Crystal, Case, Theory, Remark, Result
"aqueous conversion of [Ba(C2H4O7P2)(H2O)4]²⁻ (distorted capped trigonal prismatic, singlet, ligand bound by 3 phosphoryl O, protonated at alcohol O) to [Ba(C2H4O7P2)(H2O)6]²⁻ (dodecahedral, singlet, ligand bound by 2 phosphoryl O, protonated at alcohol O)", "balanced by liquid water; ligand, in any protonation state: 1-hydroxyethane-1,1-diphosphonate", ωB97M-V/SMD//B3LYP-D4 with no outer waters, not checked against measurements, standard Gibbs free energy change at 25 °C 14.2 kJ mol⁻¹
homogeneous gas reaction in which SnH3(CH3) and SiH4 swap ligands to yield SnH4 and SiH3CH3, -, PBE0-D3(BJ)//ωB97X-D3(BJ), not checked against measurements, activation enthalpy ΔH‡ at 298 K for the singlet pathway from isolated reactants 254.7 kJ mol⁻¹